First-principles data

Compound	Space group	Functional	Bulk modulus K [GPa]
Hf6Co2O	C2/m	r2SCAN meta-GGA	145
Ca2 F1 N4 Na1 Zn4	P21/m, #11	r2SCAN meta-GGA	103
Mo2 O11 V2	C2, #5	r2SCAN+U	82
As4 Ta5	I4/m, #87	r2SCAN+rVV10	141
NiSiO3	R-3	r2SCAN+U	241
CaHgSi	F-43m	r2SCAN meta-GGA	56
Ga2 Pt3	R-3, #148	DFT (PBEsol)	175
Mn1 Na6 O4	P63mc, #186	r2SCAN meta-GGA	59
Ac3 Au3 Sb4	I-43d, #220	r2SCAN meta-GGA	72
Pd1 Sn1 Th1	F-43m, #216	r2SCAN meta-GGA	105
Al4 Fe3 Si1	P4/mmm, #123	r2SCAN meta-GGA	150
C4 Cr3 Tc2	R3m, #160	r2SCAN meta-GGA	349